Simulation summary

crystal; space group; theory; √⟨v_F²⟩ [10⁵ m/s]; a-axis plasma frequency [eV]; unscreened plasma frequency along b [eV]; plasma frequency for light polarized along c [eV]
SrCu5Al7; Imm2; r²SCAN; 7.94; 5.66; 4.77; 4.67
Ni2PrSi2; #139; r²SCAN; 4.76; 4.45; 4.45; 5.50
ZrTa2Al4; I4/mmm; r²SCAN; 3.96; 2.15; 2.15; 2.41
Cu3SiY2; #11; r²SCAN; 4.24; 2.40; 3.97; 3.20